Calculated properties

Compound; System; Method; Remark; ΔH_rxn at 298 K [kJ mol⁻¹]
gas-phase ligand exchange Cu(Me-amd) + AlH3 → CuH + AlH2(Me-amd); Me-amd: N,N'-dimethylacetamidinate; CCSD(T)//ωB97X-D3(BJ); not checked against measurements; -138.8